Within DFT-r2SCAN, PtCu2Al6 [Immm] is found to have a modulus of rigidity of 55.8 GPa, an elastic modulus (E) of 144 GPa, a Poisson's ratio of 0.29, a ρ of 5.50 g/cc, a hydrostatic bulk modulus of 116 GPa and a universal anisotropy index (5G_V/G_R + K_V/K_R − 6) of 0.10.

SrEuAu2Sb2 [#164] was studied in r2SCAN+rVV10, where its shortest Au–Sb bond length equals 2.71 Å, its shortest Eu–Au bond length equals 3.37 Å and its shortest Sr–Sb bond length equals 3.46 Å.

Within DFT-r2SCAN, Zr2IrGa3 [#8] is found to have a 46 component of the elastic stiffness tensor in Voigt notation of 4.4 GPa.

K2MgUTe4 [P2/m] was studied in r2SCAN+rVV10, where its ΔH_f equals -1.16 eV per atom.